Calculated properties

DD-r2SCAN gives In on Ge's site next to a vacancy of Ge in diamond-cubic Ge [Fd-3m] (net spin 1 μB at charge -2 and 0 μB at charge -3) (remark: it has rearranged away from the named sites; depends on the cell's size) a mass-weighted structural difference ΔQ = (Σ mi ΔR_i²)^½ between charge states -2 and -3 of 0.72 amu^½ Å and a ΔR_max between charge states -2 and -3 of 0.02 angstrom.
HSE06 predicts that interstitial Ti in zinc-blende GaAs [F-43m] (net spin 2 μB at charge +2 and 3 μB at charge +1) has a mass-weighted structural difference ΔQ = (Σ mi ΔR_i²)^½ between charge states +2 and +1 of 1.63 amu^½ Å and a ΔR_max between charge states +2 and +1 of 0.10 angstrom.
DD-r2SCAN gives cobalt substituting for gallium (CoGa) in beta-gallium sesquioxide (at the Ga site with 6 O neighbors (average distance 2.00 Å), spin moment 0 μB in the 0 charge state and 1 μB in the -1 charge state, with the -1 charge state in a metastable structure) (remark: the spin is unsure; a lower electronic state was found) a mass-weighted structural difference ΔQ = (Σ mi ΔR_i²)^½ between charge states 0 and -1 of 2.04 amu^½ Å and a ΔR_max between charge states 0 and -1 of 0.20 angstrom.
DD-r2SCAN gives tellurium substituting for oxygen (TeO) in alpha-aluminum(III) oxide (N↑ − N↓ equivalent to 1 μB at q = +3 and 0 μB at q = +2, higher-lying local minimum at q = +3) (remark: one charge is never the lowest (negative U)) a mass-weighted structural difference ΔQ = (Σ mi ΔR_i²)^½ between charge states +3 and +2 of 2.43 amu^½ Å and a ΔR_max between charge states +3 and +2 of 0.17 angstrom.